At the HSE06 level, Cs$_{4}$Mg$_{2}$Cd$_{2}$Sb$_{3}$As (Fmm2) (at 1.5 GPa) shows a calculated smallest direct gap of 0.976 eV. At the HSE06 level, Ba$_{2}$SrLu$_{4}$O$_{9}$ (R32) (at 5 GPa) shows a calculated VBM–CBM gap of 4.76 eV. According to PBEsol, Nb$_{2}$Fe$_{3}$Ni (R-3m) (spins parallel) has a unit cell dimension a of 4.689 Å, a unit cell dimension c of 11.79 Å, a calculated density of 9.140 g cm⁻³ and a ⟨d$_{NN}$⟩ of 2.489 Å. At the HSE06 level, Ca$_{4}$Mn$_{4}$P$_{4}$CN$_{3}$ (I4mm) (remark: doubtful: it includes the strain energy of another functional's geometry) shows a ΔE$_{f}$ of -0.49 eV atom⁻¹. According to r2SCAN, Li$_{2}$Ba$_{2}$AsBi (P-6m2) (on the lattice of Li2Ba2SbBi) has a calculated VBM–CBM gap of 1.10 eV. According to PET-OMat-S (machine-learned potential), K$_{2}$Ta$_{2}$Se$_{3}$S (P3m1) has a bulk modulus K of 64 GPa. According to vdW-DF-C09, MgCdSSe (R3m) has an effective mass of electrons of 0.15 m_e. At the PBEsol level, MoMnAs (P4/nmm) (+1.5% uniaxial strain along [100]) shows a net magnetization of 0.00 μ_B/atom. According to PBEsol, KAuH$_{3}$ (I4/mmm) has a ΔE$_{f}$ of -0.22 eV atom⁻¹. At the PBEsol level, FeCoPd$_{6}$ (P4/mmm) (-0.75% biaxial strain in the (001) plane) shows a strain-induced change in total energy of 0.989 meV/atom and an avg. in-plane stress (+ = tension) of -1.636 GPa. According to PET-OMat-S (machine-learned potential), KLaO$_{2}$ (P6$_{3}$/mmc) (at 10 GPa) has a Voigt–Reuss–Hill shear modulus of 43.95 GPa, a Young's modulus E in the Hill approximation of 115.3 GPa, a C$_{11}$ of 193.9 GPa, a C$_{12}$ of 85.43 GPa, a C$_{13}$ of 61.48 GPa and a C$_{33}$ of 136.2 GPa. According to r2SCAN, Ti$_{4}$Mn$_{3}$Rh (P4/mmm) has an electronic DOS in a window of about ±0.2 eV centered on the Fermi energy of 0.814 states/eV per atom. At the r2SCAN-L level, La$_{3}$Fe$_{2}$O$_{7}$ (I4/mmm) shows an electronic DOS in a window of about ±0.4 eV centered on the Fermi energy of 0.465 states/eV per atom, an electron spin polarization in an energy window around E$_{F}$ of -55.59 % and a maximum local spin moment of 3.172 μB. According to HSE06, a 2D sheet of WMoS$_{3}$Se (+1% uniaxial strain in its plane, at right angles to a shortest lattice vector) (remark: without LO-TO splitting) has a highest optical phonon frequency at Γ of 459 cm⁻¹. At the HSE06+D3 level, CTe$_{2}$ (Pbcn) (+2.4% biaxial strain in the (001) plane) shows a calculated smallest direct gap of 1.787 eV. According to GW (G0W0 from HSE06), Pt2Ge2TeSe (P21) (+2% uniaxial strain along [010], other dimensions held) has a calculated VBM–CBM gap of 0.78 eV. According to HSE06, TiHf2VO8 (C222) (on the lattice of TiHf2NbO8) has a maximum local spin moment of 0.901 μB. At the PBEsol level, Cr5Co (Cmmm) (remark: doubtful) shows a V/N of 11.1 Å3/atom. At the PET-OMAD-S (machine-learned potential) level, Ga$_{2}$Al$_{2}$N$_{3}$P (Cm) shows a V/N of 13.0 Å3/atom. At the r2SCAN level, TlTe$_{2}$ (C2/m) shows a V/N of 35.1 Å3/atom. At the v2-sregTM level, Ta$_{2}$CoAl$_{3}$ (R-3m) shows an electronic DOS in a window of about ±0.2 eV centered on the Fermi energy of 0.789 states/eV per atom. According to LDA, Co$_{2}$B (P6$_{3}$/mmc) (on the lattice of Pt2B) has a net magnetization of 0.72 μ_B/atom. In the lab, unstrained Co2B (I4/mcm) shows a saturation moment per atom of 0.507 μB (printed per 3d atom). According to PET-MAD-S 1.6 (machine-learned potential), InB$_{4}$P$_{2}$As$_{3}$ (Imm2) has a lowest optical-branch frequency at the BZ center (negative for an imaginary mode) of 78.30 cm⁻¹. At the PET-OMat-S (machine-learned potential) level, Fe$_{2}$PtPd (Pmmm) (remark: without LO-TO splitting) shows a highest optical phonon frequency at Γ of 255 cm⁻¹.